DFT results

r2SCAN+rVV10 gives BaCaYAlPo5 in Cmc21 a D_calc of 6.92 g/cc and a cohesive energy (E_coh) of 3.98 eV/atom. r2SCAN+rVV10 gives Lu2Y6N7 in Fm-3m a D_calc of 7.13 g/cc, an E_hull (compound itself excluded from the hull) of 37 meV atom⁻¹, a cohesive energy (E_coh) of 6.48 eV/atom and an electronic density of states at the Fermi level N(EF) of 0.15 per eV per atom. r²SCAN gives Rh3YB2 in P6/mmm a D_calc of 8.86 g/cc, an E_hull (compound itself excluded from the hull) of 3 meV atom⁻¹, a cohesive energy (E_coh) of 6.22 eV/atom and an electronic density of states at the Fermi level N(EF) of 0.37 per eV per atom. rev-vdW-DF2 predicts that ordered SnBi2Te0.5Se0.5 in R3m has a D_calc of 7.99 g/cc and an electronic density of states at the Fermi level N(EF) of 0.05 per eV per atom. r²SCAN gives NaC2O2 in P2_1/c a D_calc of 2.17 g/cc, an E_hull (compound itself excluded from the hull) of 259 meV atom⁻¹ and a cohesive energy (E_coh) of 5.47 eV/atom. r²SCAN predicts that TlFe2Er2 in Cmmm has a D_calc of 10.36 g/cc and an electronic density of states at the Fermi level N(EF) of 0.578 per eV per atom. r2SCAN+rVV10 gives indium niobate (InNbO4) in P2/c a D_calc of 6.27 g/cc, an E_hull (compound itself excluded from the hull) of -58 meV atom⁻¹ and a cohesive energy (E_coh) of 6.03 eV/atom. r²SCAN gives barium bromate (Ba(BrO3)2) in C2/c a D_calc of 3.99 g/cc, an E_hull (compound itself excluded from the hull) of 119 meV atom⁻¹ and a cohesive energy (E_coh) of 3.16 eV/atom. PBEsol predicts that ilmenite-type zinc metagermanate has a D_calc of 6.23 g/cc. r²SCAN predicts that MgCuSn in P4/nmm has a D_calc of 5.92 g/cc, an E_hull (compound itself excluded from the hull) of 58 meV atom⁻¹, a cohesive energy (E_coh) of 3.09 eV/atom and an electronic density of states at the Fermi level N(EF) of 0.27 per eV per atom. r²SCAN predicts that Li3MgAlTe2S2 in Pnma has a D_calc of 3.17 g/cc, an E_hull (compound itself excluded from the hull) of 79 meV atom⁻¹ and a cohesive energy (E_coh) of 3.49 eV/atom. r2SCAN+rVV10 predicts that HgLu2S4 in P2/c has a D_calc of 6.50 g/cc and a cohesive energy (E_coh) of 4.89 eV/atom. r²SCAN predicts that ScPtIn in P-62m has a D_calc of 10.12 g/cc, an E_hull (compound itself excluded from the hull) of -31 meV atom⁻¹, a cohesive energy (E_coh) of 5.06 eV/atom and an electronic density of states at the Fermi level N(EF) of 0.75 per eV per atom. PBE gives RhTh in Cmcm a D_calc of 11.90 g/cc, an E_hull (compound itself excluded from the hull) of -135 meV atom⁻¹, a cohesive energy (E_coh) of 6.95 eV/atom and an electronic density of states at the Fermi level N(EF) of 0.62 per eV per atom. r2SCAN+rVV10 predicts that CeH2P2O6 in P-3m1 has a D_calc of 3.36 g/cc, an E_hull (compound itself excluded from the hull) of 120 meV atom⁻¹ and a cohesive energy (E_coh) of 5.29 eV/atom. r2SCAN+rVV10 gives IrCoK2S4 in C2/m (spin-unpolarized) a D_calc of 4.96 g/cc and a cohesive energy (E_coh) of 4.18 eV/atom. r²SCAN gives CaPtZn in Pnma a D_calc of 8.47 g/cc, an E_hull (compound itself excluded from the hull) of -31 meV atom⁻¹, a cohesive energy (E_coh) of 3.94 eV/atom and an electronic density of states at the Fermi level N(EF) of 0.33 per eV per atom. r²SCAN predicts that sodium yttrium fluoride (NaYF4) in P4/mmm has a D_calc of 4.00 g/cc and a cohesive energy (E_coh) of 5.43 eV/atom. Experiment gives NaYF4 (β, fluorite structure, Fm-3m) a density of 3.87 g/cm³ (298 K). r2SCAN+rVV10 predicts that SrCuSb in P63/mmc has a D_calc of 5.88 g/cc, an E_hull (compound itself excluded from the hull) of -56 meV atom⁻¹ and a cohesive energy (E_coh) of 3.79 eV/atom. r2SCAN+rVV10 predicts that LuCsO2 in P2_1/m has a D_calc of 7.49 g/cc, an E_hull (compound itself excluded from the hull) of 30 meV atom⁻¹ and a cohesive energy (E_coh) of 5.69 eV/atom. When LuCsO2 (phase not stated) is measured, the density is 7.8 g/cm³. r2SCAN+rVV10 predicts that CuGeI3 in P-3m1 has a D_calc of 5.42 g/cc and a cohesive energy (E_coh) of 2.77 eV/atom. r²SCAN predicts that Ta5Ni6Sn6 in Cm has a D_calc of 10.50 g/cc, a cohesive energy (E_coh) of 5.36 eV/atom and an electronic density of states at the Fermi level N(EF) of 0.292 per eV per atom. r²SCAN gives MoNbTiB6 in Cm a D_calc of 6.32 g/cc, an E_hull (compound itself excluded from the hull) of 54 meV atom⁻¹, a cohesive energy (E_coh) of 6.70 eV/atom and an electronic density of states at the Fermi level N(EF) of 0.34 per eV per atom. r²SCAN gives yttrium orthoaluminate (YAlO3) in R-3c a D_calc of 5.39 g/cc, an E_hull (compound itself excluded from the hull) of 26 meV atom⁻¹ and a cohesive energy (E_coh) of 6.86 eV/atom. Measurements on YAlO3 (perovskite, Pnma) find a density of 5.35 g/cm³ (from unit-cell volume).